AuSbSn (space group No. 198) by revTPSS -> theoretical bandgap 0.00 eV